Relaxed structures from a DFT study of Al on Ge's site next to Al on Ge's site in GeO2 (P42/mnm)

They can include metastable forms and reference structures, such as a clean host or a free molecule. Learned potentials proposed many of the starting structures, and made any amorphous part.

A periodic cell (Al2Ge46O96, charge -2), relaxed in r2SCAN:
144
Lattice="0 8.8232 8.6103 8.8232 0 -8.6103 0 8.8232 -8.6103" pbc="T T T"
O 7.458 7.467 -14.349
O 7.969 9.678 -12.929
Ge 6.621 11.025 -12.915
O 7.472 7.472 -11.485
Ge 4.408 8.818 -11.478
Ge 8.822 8.824 -11.501
O 5.764 10.172 -11.48
O 7.474 11.882 -11.48
O 5.281 7.972 -10.05
O 3.568 9.688 -10.051
O 7.97 9.676 -10.051
O 5.268 12.379 -10.05
O 7.959 14.078 -10.051
O 7.969 5.275 -10.046
Ge 6.617 6.62 -10.047
Ge 6.617 11.029 -10.037
O 7.471 3.071 -8.613
Ge 4.403 4.42 -8.595
Ge 8.818 4.407 -8.61
O 5.773 5.766 -8.611
O 3.071 7.474 -8.612
O 7.479 7.475 -8.61
Al 0.008 8.815 -8.591
Ge 4.378 8.79 -8.611
O 5.761 10.168 -8.609
O 7.479 11.885 -8.609
O 7.95 0.873 -7.171
Ge 6.643 2.18 -7.173
O 5.284 3.539 -7.175
O 3.565 5.258 -7.175
O 7.969 5.275 -7.174
Al 2.174 6.649 -7.172
Ge 6.613 6.623 -7.172
O 0.848 7.975 -7.168
O 5.278 7.97 -7.174
O 3.567 9.685 -7.173
O 7.971 9.675 -7.172
Ge 2.201 11.015 -7.19
Ge 6.617 11.029 -7.174
O 5.266 12.38 -7.172
O 7.961 14.079 -7.173
Ge 6.632 15.445 -7.19
Ge 4.404 4.419 -5.762
Ge 0.012 8.811 -5.796
O 5.749 1.353 -5.73
O 3.059 3.051 -5.735
O 7.47 3.074 -5.73
Ge 8.82 4.411 -5.739
O 1.351 5.748 -5.731
O 5.772 5.764 -5.735
O 3.075 7.472 -5.731
O 7.477 7.473 -5.735
Ge 4.383 8.793 -5.738
O 1.356 10.189 -5.739
O 5.76 10.168 -5.739
O 3.062 11.89 -5.746
O 7.478 11.886 -5.739
Ge 4.411 13.235 -5.736
O 5.756 14.584 -5.746
Ge 2.204 2.207 -4.296
O 5.267 3.556 -4.31
O 3.561 5.262 -4.306
O 7.97 5.27 -4.302
Ge 2.202 6.621 -4.342
Ge 6.616 6.619 -4.296
O 0.85 7.973 -4.311
O 5.277 7.973 -4.298
O 3.56 9.688 -4.301
O 7.97 9.676 -4.295
Ge 2.209 11.03 -4.313
Ge 6.619 11.027 -4.311
O 0.857 12.382 -4.305
O 5.265 12.381 -4.301
O 3.556 14.09 -4.301
O 7.958 14.086 -4.301
Ge 2.203 15.443 -4.29
Ge 6.616 15.438 -4.313
O 5.264 16.789 -4.305
O 3.06 3.062 -2.863
Ge 0 4.414 -2.871
Ge 4.412 4.411 -2.878
O 1.35 5.764 -2.876
O 5.761 5.763 -2.863
O 3.059 7.473 -2.876
O 7.468 7.468 -2.866
Ge 4.409 8.823 -2.871
O 1.351 10.174 -2.874
O 5.752 10.179 -2.875
O 3.059 11.883 -2.871
O 7.467 11.894 -2.875
Ge 0.005 13.238 -2.868
Ge 4.412 13.235 -2.853
O 1.355 14.577 -2.868
O 5.763 14.587 -2.871
O 3.069 16.291 -2.868
Ge 2.199 2.197 -1.418
O 0.856 3.566 -1.436
O 3.554 5.269 -1.44
Ge 2.205 6.618 -1.447
Ge 6.626 6.624 -1.418
O 0.854 7.969 -1.441
O 5.257 7.967 -1.436
O 3.548 9.677 -1.436
O 7.963 9.683 -1.432
Ge 2.203 11.029 -1.437
Ge 6.645 11.001 -1.437
O 0.851 12.365 -1.44
O 5.271 12.375 -1.427
O 3.556 14.09 -1.432
Ge 2.175 15.471 -1.399
O 0.854 16.792 -1.436
O 1.361 1.368 0
O 3.073 3.078 0.001
Ge 4.411 4.412 -0.001
O 1.348 5.765 -0.002
O 5.745 5.75 0.001
O 3.058 7.475 -0.002
O 7.455 7.462 0
Ge 0 8.823 -0.002
Ge 4.416 8.829 0
O 1.348 10.167 0
O 5.752 10.175 -0.003
O 3.057 11.873 -0.001
Ge 0.033 13.268 -0.001
O 1.349 14.575 -0.002
O 0.857 3.567 1.437
O 3.552 5.271 1.438
Ge 2.205 6.618 1.436
O 0.856 7.967 1.439
O 5.256 7.966 1.437
O 3.548 9.677 1.436
Ge 2.2 11.033 1.438
O 0.853 12.368 1.436
O 1.349 5.765 2.874
O 3.058 7.474 2.874
Ge 0 8.823 2.885
Ge 4.412 8.826 2.871
O 1.35 10.169 2.875
Ge 0.03 13.263 2.873
O 0.854 7.969 4.315
O 3.553 9.677 4.308
O 0.85 12.369 4.313
O 1.355 10.178 5.744
Ge -0.001 8.824 5.785

A periodic cell (Al2Ge46O96, net moment 2 μB), relaxed in HSEsol:
144
Lattice="0 8.7437 8.5478 8.7437 0 -8.5478 0 8.7437 -8.5478" pbc="T T T"
O 7.43 7.406 -14.258
Ge 8.689 8.798 -14.205
O 5.225 7.889 -12.819
O 7.876 9.611 -12.788
O 7.407 7.403 -11.397
Ge 4.379 8.745 -11.391
O 5.703 10.087 -11.389
O 7.4 11.784 -11.389
Ge 8.742 13.108 -11.391
O 7.9 5.216 -9.974
Ge 6.564 6.552 -9.972
O 5.225 7.888 -9.975
O 3.527 9.596 -9.974
O 7.895 9.592 -9.97
Ge 6.555 10.932 -9.962
O 5.215 12.272 -9.974
O 7.891 13.96 -9.974
O 3.023 7.413 -8.557
Al 8.646 0.098 -8.539
O 7.414 3.025 -8.549
Ge 4.404 4.339 -8.528
O 5.723 5.696 -8.549
O 7.41 7.402 -8.548
Ge 4.357 8.725 -8.549
Ge 8.742 8.745 -8.549
O 1.337 10.044 -8.548
O 5.705 10.079 -8.547
O 7.408 11.782 -8.547
O 7.443 16.15 -8.548
O 7.878 0.865 -7.084
Ge 6.566 2.177 -7.112
O 5.246 3.497 -7.111
O 3.559 5.185 -7.131
O 7.901 5.218 -7.121
Al 2.262 6.482 -7.121
Ge 6.559 6.555 -7.123
O 0.855 7.888 -7.118
O 5.222 7.887 -7.127
O 3.523 9.591 -7.127
O 7.897 9.59 -7.127
Ge 2.187 10.92 -7.135
Ge 6.555 10.932 -7.125
O 5.214 12.273 -7.124
O 7.896 13.964 -7.127
Ge 6.567 15.3 -7.135
O 5.702 1.338 -5.68
O 3.041 3.023 -5.695
O 7.406 3.042 -5.68
Ge 4.372 4.371 -5.702
O 1.33 5.713 -5.706
O 5.72 5.703 -5.695
O 3.031 7.414 -5.706
O 7.412 7.403 -5.698
Ge 4.354 8.72 -5.7
O 1.337 10.057 -5.71
O 5.699 10.082 -5.707
O 3.026 11.774 -5.702
O 7.405 11.788 -5.707
Ge 4.362 13.125 -5.703
O 5.713 14.461 -5.702
Ge 2.191 2.181 -4.273
Ge 6.541 2.203 -4.262
O 5.215 3.529 -4.267
O 3.523 5.22 -4.277
O 7.907 5.225 -4.266
Ge 2.176 6.567 -4.306
Ge 6.562 6.552 -4.273
O 0.831 7.913 -4.275
O 5.237 7.896 -4.27
O 3.525 9.593 -4.275
O 7.877 9.61 -4.31
Ge 2.195 10.924 -4.274
Ge 6.542 10.945 -4.292
O 0.855 12.262 -4.271
O 5.215 12.272 -4.287
O 3.52 13.967 -4.267
O 7.894 13.962 -4.275
Ge 6.563 15.292 -4.274
Ge 0.004 4.371 -2.853
Ge 4.364 4.38 -2.851
O 1.336 5.712 -2.857
O 3.031 7.407 -2.857
Ge 4.372 8.74 -2.853
Ge 8.68 8.807 -2.892
O 5.701 10.087 -2.864
O 7.4 11.786 -2.864
Ge 4.387 13.1 -2.855
O 3.026 3.025 -2.845
O 5.718 5.717 -2.845
O 7.437 7.407 -2.834
Ge 0.003 8.741 -2.836
O 1.341 10.08 -2.849
O 3.042 11.775 -2.849
O 5.712 14.445 -2.849
O 1.336 14.464 -2.828
O 3.023 16.151 -2.828
O 7.881 9.606 -1.457
Ge 2.185 2.18 -1.412
O 0.847 3.512 -1.425
O 3.522 5.222 -1.427
Ge 2.186 6.557 -1.434
Ge 6.563 6.559 -1.412
O 0.85 7.893 -1.421
O 5.232 7.896 -1.425
O 3.527 9.587 -1.426
Ge 2.192 10.923 -1.424
Ge 6.564 10.923 -1.436
O 0.855 12.262 -1.427
O 5.234 12.253 -1.426
O 3.557 13.93 -1.418
Ge 2.267 15.22 -1.393
O 0.851 16.636 -1.419
O 3.032 3.038 0
Ge -0.001 4.365 0
Ge 4.371 4.372 -0.002
O 1.34 5.705 -0.003
O 5.705 5.712 0
O 3.039 7.404 -0.003
Ge 4.378 8.744 0
O 1.341 10.077 0
O 5.718 10.073 -0.001
O 3.047 11.764 -0.001
Ge 0.018 13.13 -0.002
O 1.331 14.464 -0.009
O 0.849 3.513 1.426
O 3.519 5.224 1.424
Ge 2.186 6.557 1.422
O 0.852 7.891 1.419
O 5.231 7.895 1.426
O 3.526 9.586 1.427
Ge 2.189 10.928 1.425
O 0.856 12.265 1.421
Ge 0.004 8.739 2.833
O 1.34 10.075 2.85
Ge 0.023 13.133 2.848
Ge 0.002 4.369 2.852
O 1.337 5.712 2.855
O 3.032 7.407 2.855
Ge 4.374 8.741 2.852
Ge 2.176 6.567 4.284
O 0.835 7.908 4.28
O 3.518 9.58 4.282
O 0.848 12.25 4.278
O 1.337 10.05 5.713

A periodic cell (Al2Ge46O96, charge -1, net moment 1 μB), relaxed in HSEsol:
144
Lattice="0 8.7437 8.5478 8.7437 0 -8.5478 0 8.7437 -8.5478" pbc="T T T"
O 7.427 7.405 -14.261
Ge 8.689 8.798 -14.229
O 5.232 7.894 -12.825
O 7.878 9.609 -12.799
O 7.408 7.406 -11.399
Ge 4.372 8.737 -11.396
O 5.705 10.084 -11.392
O 7.403 11.782 -11.392
O 7.899 5.223 -9.975
Ge 6.558 6.557 -9.972
O 5.231 7.896 -9.975
O 3.53 9.595 -9.976
O 7.896 9.591 -9.97
Ge 6.555 10.932 -9.964
O 5.217 12.27 -9.975
O 7.892 13.957 -9.976
O 7.41 3.034 -8.552
Ge 4.38 4.363 -8.546
Ge 8.741 4.367 -8.55
O 5.722 5.705 -8.549
O 3.032 7.413 -8.541
O 7.412 7.406 -8.547
Ge 4.349 8.72 -8.549
O 1.345 10.07 -8.535
O 5.707 10.077 -8.546
O 7.41 11.78 -8.546
O 7.417 16.142 -8.535
O 7.891 0.853 -7.116
Ge 6.575 2.169 -7.123
O 5.244 3.5 -7.124
O 3.557 5.186 -7.126
O 7.899 5.222 -7.123
Al 2.262 6.481 -7.126
Ge 6.558 6.558 -7.121
O 0.865 7.878 -7.124
O 5.227 7.892 -7.124
O 3.532 9.601 -7.123
O 7.897 9.59 -7.12
Ge 2.186 10.927 -7.14
Ge 6.558 10.929 -7.123
O 5.218 12.269 -7.122
O 7.886 13.955 -7.123
Ge 6.56 15.301 -7.14
O 5.707 1.336 -5.689
O 3.039 3.024 -5.696
O 7.408 3.037 -5.689
Ge 4.378 4.365 -5.711
O 1.328 5.713 -5.707
O 5.719 5.704 -5.696
O 3.03 7.415 -5.707
O 7.409 7.403 -5.696
Ge 4.352 8.723 -5.7
O 1.338 10.06 -5.713
O 5.706 10.077 -5.701
O 3.026 11.775 -5.704
O 7.41 11.781 -5.701
Ge 4.371 13.116 -5.697
O 5.712 14.461 -5.704
O 3.525 0.844 -4.272
Ge 2.188 2.187 -4.269
Ge 6.543 2.2 -4.266
O 5.218 3.526 -4.273
O 3.524 5.219 -4.283
O 7.899 5.218 -4.272
Ge 2.177 6.567 -4.311
Ge 6.557 6.556 -4.269
O 0.83 7.914 -4.283
O 5.223 7.895 -4.273
O 3.521 9.596 -4.274
O 7.897 9.591 -4.273
Ge 2.192 10.924 -4.277
Ge 6.558 10.929 -4.282
O 0.849 12.255 -4.277
O 5.216 12.271 -4.276
O 3.523 13.964 -4.275
O 7.891 13.966 -4.274
Ge 2.184 15.303 -4.264
Ge 6.563 15.295 -4.277
Ge 0.002 4.372 -2.853
Ge 4.364 4.38 -2.853
O 1.334 5.716 -2.86
O 3.028 7.409 -2.86
O 7.403 7.402 -2.851
Ge 4.372 8.742 -2.853
O 1.338 10.079 -2.851
O 5.694 10.089 -2.861
O 3.034 11.776 -2.851
O 7.398 11.793 -2.861
O 5.711 14.454 -2.851
O 3.035 3.035 -2.845
O 5.709 5.709 -2.845
Ge 0.003 8.741 -2.843
Ge 0.007 13.116 -2.848
Ge 4.367 13.121 -2.84
O 1.343 14.445 -2.848
O 3.043 16.144 -2.848
O 7.878 9.61 -1.454
Ge 2.181 2.169 -1.415
O 0.85 3.521 -1.425
O 3.519 5.225 -1.428
Ge 2.186 6.557 -1.435
Ge 6.574 6.563 -1.415
O 0.849 7.894 -1.422
O 5.222 7.894 -1.425
O 3.52 9.588 -1.427
Ge 2.187 10.929 -1.424
Ge 6.573 10.914 -1.436
O 0.848 12.256 -1.427
O 5.226 12.261 -1.426
O 3.523 13.964 -1.418
Ge 2.153 15.334 -1.396
O 0.841 16.647 -1.433
O 3.038 3.045 -0.004
Ge 4.371 4.372 -0.003
O 1.338 5.709 -0.003
O 5.699 5.705 -0.004
O 3.035 7.406 -0.003
Ge -0.001 8.744 0.005
Ge 4.377 8.746 -0.002
Al 8.702 8.785 -0.045
O 1.338 10.075 0
O 5.709 10.077 -0.004
O 3.038 11.766 -0.001
Ge 0.024 13.139 -0.001
O 1.33 14.455 0.007
O 0.849 3.524 1.426
O 3.522 5.221 1.426
Ge 2.186 6.558 1.424
O 0.85 7.893 1.427
O 5.22 7.895 1.426
O 3.522 9.589 1.425
Ge 2.185 10.929 1.426
O 0.851 12.26 1.424
Ge 0 4.371 2.85
Ge 4.372 8.744 2.85
Ge 0.021 13.135 2.847
O 1.339 5.708 2.851
O 3.036 7.405 2.851
Ge 0 8.743 2.858
O 1.34 10.078 2.852
O 0.849 7.894 4.275
O 0.849 12.264 4.275
Ge 0.001 8.742 5.718
O 1.342 10.084 5.696

A periodic cell (Al2Ge46O96, charge -2), relaxed in HSEsol:
144
Lattice="0 8.7437 8.5478 8.7437 0 -8.5478 0 8.7437 -8.5478" pbc="T T T"
O 7.391 7.401 -14.244
O 7.896 9.591 -12.834
Ge 6.561 10.926 -12.822
O 7.406 7.406 -11.401
Ge 4.369 8.739 -11.394
Ge 8.743 8.745 -11.417
O 5.711 10.079 -11.397
O 7.408 11.776 -11.397
O 7.897 5.228 -9.973
Ge 6.558 6.561 -9.974
O 5.236 7.9 -9.977
O 3.536 9.602 -9.978
O 7.897 9.59 -9.978
Ge 6.558 10.929 -9.965
O 5.221 12.266 -9.977
O 7.885 13.951 -9.978
O 7.404 3.045 -8.55
O 3.047 7.408 -8.553
Ge 4.363 4.38 -8.533
Ge 8.739 4.368 -8.547
O 5.72 5.713 -8.548
O 7.413 7.408 -8.548
Al 0.009 8.735 -8.529
Ge 4.341 8.713 -8.548
O 5.708 10.075 -8.547
O 7.412 11.779 -8.547
O 7.876 0.868 -7.116
Ge 6.581 2.163 -7.121
O 5.237 3.506 -7.122
O 3.533 5.21 -7.123
O 7.897 5.229 -7.122
Al 2.157 6.586 -7.12
Ge 6.554 6.563 -7.12
O 0.842 7.902 -7.113
O 5.233 7.899 -7.122
O 3.536 9.6 -7.121
O 7.898 9.589 -7.12
Ge 2.181 10.915 -7.137
Ge 6.557 10.93 -7.122
O 5.22 12.267 -7.12
O 7.887 13.952 -7.121
Ge 6.572 15.306 -7.137
Ge 0.012 8.732 -5.752
O 5.695 1.341 -5.689
O 3.032 3.025 -5.693
O 7.403 3.048 -5.689
Ge 4.364 4.379 -5.719
Ge 8.741 4.372 -5.697
O 1.337 5.693 -5.686
O 5.719 5.711 -5.693
O 3.05 7.406 -5.686
O 7.411 7.406 -5.694
Ge 4.346 8.716 -5.696
O 1.342 10.096 -5.696
O 5.707 10.076 -5.697
O 3.035 11.784 -5.704
O 7.411 11.78 -5.697
Ge 4.371 13.116 -5.695
O 5.703 14.452 -5.704
Ge 2.184 2.187 -4.265
O 5.221 3.523 -4.279
O 3.528 5.216 -4.274
O 7.897 5.223 -4.271
Ge 2.182 6.561 -4.31
Ge 6.557 6.56 -4.265
O 0.843 7.9 -4.279
O 5.231 7.901 -4.267
O 3.528 9.602 -4.269
O 7.897 9.59 -4.264
Ge 2.189 10.931 -4.281
Ge 6.56 10.927 -4.278
O 0.85 12.269 -4.273
O 5.218 12.269 -4.27
O 3.523 13.964 -4.27
O 7.885 13.96 -4.269
Ge 2.183 15.304 -4.259
Ge 6.556 15.298 -4.281
O 5.218 16.637 -4.273
Ge 0 4.374 -2.85
Ge 4.372 4.371 -2.857
O 1.336 5.712 -2.855
O 3.032 7.407 -2.855
Ge 4.369 8.744 -2.85
O 1.338 10.082 -2.853
O 5.699 10.087 -2.854
O 3.032 11.777 -2.85
O 7.4 11.789 -2.854
O 5.71 14.455 -2.85
O 3.034 3.035 -2.843
O 5.708 5.71 -2.843
O 7.402 7.402 -2.846
Ge 0.004 13.118 -2.847
Ge 4.372 13.115 -2.833
O 1.343 14.444 -2.847
O 3.043 16.145 -2.847
Ge 2.179 2.177 -1.409
O 0.849 3.533 -1.426
O 3.521 5.223 -1.429
Ge 2.185 6.558 -1.436
Ge 6.567 6.564 -1.409
O 0.847 7.896 -1.43
O 5.21 7.894 -1.426
O 3.515 9.59 -1.425
O 7.889 9.599 -1.424
Ge 2.183 10.929 -1.426
Ge 6.583 10.904 -1.426
O 0.843 12.251 -1.43
O 5.224 12.263 -1.417
O 3.524 13.963 -1.422
Ge 2.158 15.329 -1.389
O 0.849 16.638 -1.429
O 1.349 1.356 -0.001
O 3.046 3.052 0.001
Ge 4.371 4.372 -0.001
O 1.335 5.713 -0.002
O 5.692 5.698 0.001
O 3.031 7.408 -0.002
O 7.387 7.394 -0.001
Ge 0 8.743 -0.002
Ge 4.376 8.748 0
O 1.335 10.074 0
O 5.698 10.083 -0.002
O 3.031 11.767 -0.001
Ge 0.03 13.146 -0.001
O 1.336 14.44 -0.005
O 0.85 3.534 1.427
O 3.519 5.225 1.428
Ge 2.185 6.558 1.426
O 0.849 7.894 1.428
O 5.209 7.893 1.427
O 3.514 9.59 1.426
Ge 2.181 10.933 1.428
O 0.845 12.254 1.426
O 1.336 5.712 2.854
O 3.031 7.408 2.854
Ge 0 8.744 2.864
Ge 4.372 8.746 2.851
O 1.337 10.076 2.854
Ge 0.028 13.141 2.851
O 0.847 7.896 4.284
O 3.52 9.59 4.277
O 0.843 12.256 4.281
Ge -0.001 8.744 5.742
O 1.342 10.085 5.702
